Calculated properties

Compound	Space group	Case	Functional	Remark	Result
monoclinic BaSi2	C2/m	(010)-oriented surface, 4.2 Å thick film	PBEsol	-	density of states within about 0.2 eV of the Fermi level 0.269 states/eV per atom
orthorhombic Ta3V2Pd	Cmmm	-	PBEsol	-	volume 15.6 Å³ per atom
hexagonal MnCoGe	P6_3/mmc	(10-10)-oriented surface, 13.9 Å thick film	r2SCAN	-	density of states within about 0.2 eV of the Fermi level 0.471 states/eV per atom; spin polarisation near the Fermi level 7.15 %; largest spin moment on one atom 3.728 μB
tetragonal NbNiAl2	I-4m2	-	MS1	-	density of states within about 0.4 eV of the Fermi level 0.794 states/eV per atom
CrSb3S8	R-3m	sheet, 1 layer	vdW-DF-C09	-	work function 5.52 eV
triclinic CuPbAsO4	P-1	neutral O_i center, cell size N_atoms = 28	vdW-DF-cx	-	theoretical widest gap near the Fermi level 1.381 eV; theoretical gap between filled and empty levels 0.171 eV
Sc3PtAu2In3	P31m	Mg substituting for In, 1 in 9	PET-OMat-S (machine-learned potential)	-	substitution energy 0.06 eV
orthorhombic CoNi3Cu2Al6	Amm2	neutral V_Cu center (14-fold site), cell size N_atoms = 24	HSE06	-	density of states within about 0.4 eV of the Fermi level 0.284 states/eV per atom
CuAu-type CuInS2	-	Ti_In center, 1 out of 8	GAM	doubtful: it includes the strain energy of another functional's geometry	substitution energy -0.67 eV
matlockite-type BaFCl	-	(100)-oriented surface, 6.5 Å thick film	PBEsol	-	ionization energy 5.83 eV
cubic ZrNi4In	F-43m	Al_In center, 1 out of 4	mBEEF	doubtful: it includes the strain energy of another functional's geometry	substitution energy -0.67 eV
rhombohedral CoPt2Ni	R-3m	-	PBEsol+DMFT	-	largest lasting moment of a d shell in the paramagnet 1.658 μB; largest instantaneous moment of a d shell 1.921 μB; mass enhancement of the quasiparticles 3.963